{"compound": "WRu2Ni3Al4", "space_group": "P4mm", "system": "+3% uniaxial strain along [110]", "method": "MS0", "average DOS within approximately ±0.2 eV of the Fermi level [states/eV per atom]": 0.591}
{"compound": "Al₄Ru₂CoCu", "space_group": "Amm2", "method": "DFT (r2SCAN)", "average DOS within approximately ±0.2 eV of the Fermi level [states/eV per atom]": 0.218, "spin polarisation near the Fermi level [%]": 13.51, "largest atomic spin magnetic moment [μ_B]": 0.567}
{"compound": "Hf₃MoCo₂Ge₃", "space_group": "Amm2", "method": "hybrid DFT (HSE06)", "average DOS within approximately ±0.2 eV of the Fermi level [states/eV per atom]": 0.298, "Hill-averaged shear modulus GH [GPa]": 103.2, "E_VRH [GPa]": 260.6, "polycrystalline Poisson's ratio ν (Hill average)": 0.263, "isotropic aggregate VP [km s⁻¹]": 5.294, "shear sound speed (polycrystalline) [km s⁻¹]": 3.003}
{"compound": "Pd2Si", "space_group": "P-62m", "system": "+2% biaxial strain in the (10-10) plane", "method": "rev-vdW-DF2", "average DOS within approximately ±0.2 eV of the Fermi level [states/eV per atom]": 0.223}
{"compound": "Re₂Ag", "space_group": "Fmmm", "method": "DFT (PBEsol)", "average DOS within approximately ±0.2 eV of the Fermi level [states/eV per atom]": 0.623, "mean carrier speed at the Fermi energy [10⁵ m/s]": 6.639}
{"compound": "Ag₂BiTlSe₄", "space_group": "C2/m", "method": "rMS-RPBEl", "average DOS within approximately ±0.2 eV of the Fermi level [states/eV per atom]": 0.382}
{"compound": "In4AlP2Sb3", "space_group": "C2", "method": "DFT (r2SCAN)", "average DOS within approximately ±0.2 eV of the Fermi level [states/eV per atom]": 0.382}
{"compound": "RbGeO", "space_group": "I4/mmm", "system": "under 3 GPa pressure", "method": "vdW-DF2", "average DOS within approximately ±0.2 eV of the Fermi level [states/eV per atom]": 0.227}
{"compound": "Hf3Fe", "space_group": "Cmcm", "method": "DFT (PBEsol)", "average DOS within approximately ±0.2 eV of the Fermi level [states/eV per atom]": 1.066}
{"compound": "YRu₂Zn₃", "space_group": "P6/mmm", "method": "rev-vdW-DF2", "average DOS within approximately ±0.2 eV of the Fermi level [states/eV per atom]": 0.746}
{"compound": "CoFe₇", "space_group": "Fm3̄m", "method": "optB86b-vdW", "average DOS within approximately ±0.2 eV of the Fermi level [states/eV per atom]": 1.352, "spin polarisation near the Fermi level [%]": -60.93, "largest atomic spin magnetic moment [μ_B]": 2.559}
{"compound": "Ba₂PtNiSb₂", "space_group": "P6̄m2", "method": "DFT (PBEsol)", "average DOS within approximately ±0.2 eV of the Fermi level [states/eV per atom]": 0.925, "spin polarisation near the Fermi level [%]": -10.70, "Hill-averaged shear modulus GH [GPa]": 24.35, "E_VRH [GPa]": 64.50, "second-order elastic constant C11 [GPa]": 114.7, "second-order elastic constant C12 [GPa]": 74.52}
{"compound": "WSTe", "space_group": "P2/m", "method": "hybrid DFT (HSE06)", "average DOS within approximately ±0.2 eV of the Fermi level [states/eV per atom]": 0.236}
{"compound": "CrRu₅", "space_group": "P6̄2m", "method": "DFT (PBEsol)", "average DOS within approximately ±0.2 eV of the Fermi level [states/eV per atom]": 0.850}
{"compound": "Pd₇Au₂", "space_group": "P3̄1m", "method": "vdW-DF-cx", "average DOS within approximately ±0.2 eV of the Fermi level [states/eV per atom]": 1.578}
{"compound": "Ti₂TaRh", "space_group": "Ama2", "method": "hybrid DFT (HSE06)", "average DOS within approximately ±0.2 eV of the Fermi level [states/eV per atom]": 0.629}